{"compound": "TaCoRh", "space_group": "C2/m", "system": "-1.5% isotropic strain within the (001) plane", "method": "PET-OMat-S (machine-learned potential)", "lowest optical phonon at the zone centre (negative if imaginary) [cm⁻¹]": 106.5}
{"compound": "SnZnSe₂", "space_group": "R3m", "method": "rev-vdW-DF2", "remark": "doubtful", "calculated band gap [eV]": 0.58}
{"compound": "Sr₂AsCl", "space_group": "R3̄m", "system": "+1% isotropic strain within the (0001) plane", "method": "PBEsol", "lowest optical phonon at the zone centre (negative if imaginary) [cm⁻¹]": 83.68, "mean electronic relative permittivity": 5.949, "long-wavelength refractive index (mean over directions)": 2.439}
{"compound": "K₂GeCl₆", "space_group": "I4/m", "system": "+1.5% shear deformation between [100] and [001]", "method": "PBEsol", "remark": "without LO-TO splitting", "top optical phonon [cm-1]": 306}
{"compound": "Na2Ag2Al", "space_group": "Immm", "method": "HSE06", "calculated band gap [eV]": 0.00}
{"compound": "hexagonal yttria", "space_group": "P3̄m1", "method": "r2SCAN", "highest zone-centre vibration of the computed cell [cm⁻¹]": 503.0}
{"compound": "Zr3TiO8", "space_group": "P-43m", "system": "+1.6% biaxial strain in the (001) plane", "method": "AM05", "volume [Å³/atom]": 11.0}
{"compound": "Zr₃InC", "space_group": "Pm3̄m", "method": "HSE06", "bulk modulus [GPa]": 144}
{"compound": "CaLa₂VO₆", "space_group": "R3̄", "method": "PBEsol+SOC", "largest spin moment on one atom [μB]": 0.895, "largest orbital moment on one atom, in size [μB]": 0.019}
{"compound": "lithium zinc arsenide", "space_group": "F4̄3m", "system": "with the lattice vectors of LiZnP", "method": "PBEsol", "Poisson's ratio (Hill average)": 0.269, "longitudinal speed of sound in a polycrystal [km/s]": 5.596, "transverse speed of sound in a polycrystal [km/s]": 3.148, "elastic Debye temperature [K]": 421.7}
{"compound": "LaLu₃O₆", "space_group": "R3", "method": "PBEsol", "volume [Å³/atom]": 14.2}
{"compound": "Co₅Pd", "space_group": "P3̄m1", "system": "15 GPa", "method": "r2SCAN", "density of states within about 0.2 eV of the Fermi level [states/eV per atom]": 0.766, "spin polarisation near the Fermi level [%]": -63.42, "largest spin moment on one atom [μB]": 1.961}